Computed values

[transition-state theory on r2SCAN+rVV10] (101) surface of α-cristobalite SiO2 with 4.9 chlorine atoms per square nanometer, etch step (*O)SiCl3 + HCl(g) → *OH + SiCl4(g) (HCl breaking the last Si-O back bond; once the site has reacted with 2 HCl), 1.63 nm² surface cell (remark: this method missed its lab check on barriers): log10 of the rate of crossing the barrier in s⁻¹ (from the gas at 1 Torr, per free site, 25 °C) = -19.4, log10 of the rate of crossing the barrier in s⁻¹ (from the gas at 1 Torr, per free site, 250 °C) = -10.2, log10 of the rate of crossing the barrier in s⁻¹ (from the gas at 1 Torr, per free site, 600 °C) = -5.3, log10 of the rate constant of crossing the barrier in s⁻¹ (from the adsorbed state, 25 °C) = -13.7, log10 of the rate constant of crossing the barrier in s⁻¹ (from the adsorbed state, 250 °C) = -3.4